compound	space group	system	method	remark	result
Ti4FeRh	P4/mmm	(110) surface, 8.5 Å film	HSE12+SOC	-	electron work function 4.3 eV
LaY$_{2}$AlC	P4/mmm	point defect $\mathrm{Al_{La}}^{×}$, 40-atom cell, from the pure elements	TM	doubtful: it includes the strain energy of another functional's geometry	defect formation enthalpy ΔH$_{f}$ 1.5 eV
GaAl$_{5}$N$_{3}$P$_{3}$	P3m1	point defect $\mathrm{Sn_{P}}$ (next to 4 Al), 1 in 12	DFT (r2SCAN)	doubtful	total spin moment per cell 0.226 μB; maximum local spin moment 0.008 μB
Ti$_{4}$CoSn	P4/mcc	point defect $\mathrm{In_{Sn}}$, 1 in 4	r2SCAN+SOC	-	ΔE$_{sub}$ 0.4 eV